{"compound": "InGaZnO4 in a low-density amorphous state at 5.24 g/cm³", "system": "Ga atom (bonded to 4 O; 2.92 Å from the defect) at interstitial H (charge +1; as a hydroxyl; nearest metals Ga at 2.5 Å, Ga at 2.6 Å, Zn at 2.6 Å, In at 2.7 Å and Ga at 2.9 Å)", "method": "r²SCAN", "remark": "not checked against measurements; a learned potential made the glass; without the cell's charged background, about 0.2 eV higher per unit of positive charge; with the core hole its sign may differ", "initial-state ΔBE(Ga 1s) vs. the Ga mean in the defect-free film [eV]": 0.28, "initial-state contribution to the Ga 1s binding energy shift, referenced to the same atom with no defect present [eV]": 0.30}